DFT results

Calculations on Y4CAsS2 (space group #139) with r2SCAN yield a density of 5.00 g/cm³, a cohesive energy of 5.83 eV/atom and a states at Fermi level of 0.20 per eV per atom.

Calculations on Ti3Fe2Sb2 (space group #160) with r2SCAN yield a density of 7.32 g/cm³, a cohesive energy of 4.32 eV/atom and a states at Fermi level of 0.29 per eV per atom.

When As2Se3 (P21/c) is measured, the density is 4.85 g/cm³ (monoclinic, single crystal, 293 K). When As2Se3 (phase not stated) is measured, the cohesive energy is 2.93 eV per atom (heats of formation). Calculations on monoclinic As2Se3 with r2SCAN+rVV10 yield a density of 4.91 g/cm³, an energy above competing phases of -34 meV/atom and a cohesive energy of 2.98 eV/atom.

Calculations on Na4TeO5 (space group P-1) with PBE yield a density of 3.88 g/cm³, an energy above competing phases of -66 meV/atom and a cohesive energy of 3.75 eV/atom.

Calculations on Sr2MnOsO6 (space group #82) with r2SCAN yield a density of 7.17 g/cm³, an energy above competing phases of 6 meV/atom, a cohesive energy of 5.51 eV/atom and a states at Fermi level of 0.10 per eV per atom.

With r2SCAN, we obtain for KBi2Te3 (space group #164) a density of 6.34 g/cm³, an energy above competing phases of 94 meV/atom, a cohesive energy of 2.51 eV/atom and a states at Fermi level of 0.46 per eV per atom.

With r2SCAN+U, we obtain for LiCoSbO4 (space group #157) a density of 4.88 g/cm³ and an energy above competing phases of 158 meV/atom.

With r2SCAN, we obtain for Ta10Ir3Si3N2 (space group #189) a density of 15.56 g/cm³, an energy above competing phases of 118 meV/atom, a cohesive energy of 7.64 eV/atom and a states at Fermi level of 0.45 per eV per atom.